First-principles data

Compound; Case; Functional; Remark; E_t − E_v (+1/0), a-ZrO2 [eV]; E_CBM(a-ZrO2) − ε(+1/0) [eV]; E_t − E_v (+1/0), a-Al2O3 [eV]; E_CBM(a-Al2O3) − ε(+1/0) [eV]
an O vacancy near the interface of amorphous ZrO2 on amorphous Al2O3; 0.0 Å into the amorphous Al2O3 from interface 1, at a site bonded to 2 Al + 1 Zr; HSE; "one site in one model; the glass itself may hold the carrier; not converged with the cell's size; an unsure charge correction; this method missed its lab check"; 4.90; 0.17; 4.95; 0.49